Task: estimate the HLE17 result for In2GaSe2S in P3m1 (at 1 GPa).
Answer: CBM effective mass 0.18 m_0

In experiments on MnO (Fm-3m), the band gap is 3.7 eV.
Q: What does HSE06 give for MnO in R-3m?
A: The calculated band gap Eg is 3.09 eV.

Task: estimate the PBEsol result for Li₃ScAs₂ in No. 164.
Answer: c33 116.2 GPa, c44 51.80 GPa, ν_VRH 0.177, polycrystalline longitudinal sound velocity 5.753 km s⁻¹, aggregate shear-wave velocity VS 3.604 km s⁻¹ and Debye characteristic temperature from elastic data 473.6 K

Task: estimate the r²SCAN+D3(BJ) result for AgCdSbS₄ in No. 82 (on the lattice of AgCdPS4).
Answer: CBM effective mass 0.30 m_0